compound	symmetry	theory	remark	alloy formation enthalpy from the P31m parent compounds Rh3P3I5Cl and Ir3P3I5Cl [meV per atom]
IrRh2P3I5Cl	Cm	r2SCAN+rVV10	doubtful: it includes the strain energy of another functional's geometry	-2.089